First-principles data

## α-cristobalite SiO2(101) with 4.9 NH2 per nm², etch step (*O)3Si(NH2) + HF(g) + HF(g) → (*O)2SiF(NH2) + *OH + HF(g) (HF breaking the Si-O back bond, with a second HF as the proton's relay), 1.63 nm² cell
RPBE//r2SCAN+rVV10 results
remark: not checked against measurements; the surface is metastable, as it has a lower form
co-adsorption energy of both molecules before reaction (negative if bound): -0.87 eV
reaction energy (from the separated reactants to the separated products): 1.04 eV
reaction energy (from the separated reactants to the separated products, at the best site found): -0.14 eV
reaction energy (from the separated reactants to the adsorbed products, before desorption): 0.72 eV

## β-Si3N4(0001) with 6.0 Cl and 6.0 NH per nm², etch step (*N)2(*NH)SiCl + HF(g) + H2O(g) → (*N)2(*NH)SiF + HCl(g) + H2O(g) (HF replacing Cl, with H2O as the proton's relay), 1.50 nm² cell
RPBE//r2SCAN+rVV10 results
remark: not checked against measurements
co-adsorption energy of both molecules before reaction (negative if bound): 0.05 eV
reaction energy (from the separated reactants to the separated products): -0.74 eV
reaction energy (from the separated reactants to the adsorbed products, before desorption): -0.77 eV
desorption energy of both gaseous products: 0.03 eV